First-principles data

formula	symmetry	case	theory	result
α-Ta5Si3	-	Sn_Ta defect (11-fold site), x_Sn = 10%	SCAN	D(E) averaged from about 0.4 eV below to about 0.4 eV above EF 0.372 states/eV per atom
strontium iron aluminum oxide (Sr2FeAlO6)	P4/mmm	neutral V_Al defect, periodic cell with 40 atoms	r²SCAN	D(E) averaged from about 0.4 eV below to about 0.4 eV above EF 0.498 states/eV per atom; degree of spin polarisation around EF -17.58 %; highest spin magnetic moment among all atomic sites 2.799 μB
ScPS4	-	Pb_Sc defect in a sheet, sublattice concentration 1/6	r2SCAN+rVV10	electron affinity (EA) 6.29 eV
AgCuCdSiS4	I-4	Sb_S defect, sublattice concentration 1/16	GGA-PBEsol	computed HOMO-LUMO gap 0.000 eV
intermetallic W4PtCuAl10	I4/mmm	-	r²SCAN	lattice parameter along the a axis 5.368 Å; lattice constant c 16.43 Å
GeO	-	Al substituting for Ge in a sheet, 6.25% Al	r²SCAN	total spin magnetic moment of the cell 1 μB; highest spin magnetic moment among all atomic sites 0.097 μB
Mg5Pd	P4/mmm	(110) surface, 9.1 Å film	r²SCAN	workfunction 3.79 eV
LiScSi2O6 pyroxene	C2/c	N_O defect (4-fold site), sublattice concentration 1/24	LMBJ	total spin magnetic moment of the cell 1 μB; highest spin magnetic moment among all atomic sites 0.597 μB
intermetallic BaNiGa3(100) slab	I4mm	thickness t = 4.4 Å	GGA-PBEsol	computed E_gap 0.00 eV
WSTe(001) slab	F-43m	thickness t = 15.2 Å	HSE12s	computed E_gap 0.00 eV
strontium indium phosphide (SrInP)	Pnma	-	GGA-PBEsol	D(E) averaged from about 0.4 eV below to about 0.4 eV above EF 0.220 states/eV per atom
tantalum nitride (Ta2N)	P-31m	(10-11)-oriented surface, thickness t = 6.7 Å	HSE	D(E) averaged from about 0.2 eV below to about 0.2 eV above EF 0.430 states/eV per atom
manganese gallium boride (MnGaB)	Cmmm	(110)-oriented surface, thickness t = 11.1 Å	HSE	magnetic moment 0.88 μB/atom
intermetallic TiAl2	I4/mmm	neutral V_Ti defect, periodic cell with 27 atoms	r²SCAN	mean outward NN displacement Δr around the defect -0.012 Å; max. displacement of host atoms 0.018 Å
gold silver sulfide (AuAgS4)	P2/c	As_S defect (site 1 of 2), sublattice concentration 1/16	MACE-MPA-0 (machine-learned potential)	ΔE_sub 0.10 eV
intermetallic BaYAu2	P4/mmm	-	r²SCAN	lattice parameter along the a axis 3.733 Å; lattice constant c 7.739 Å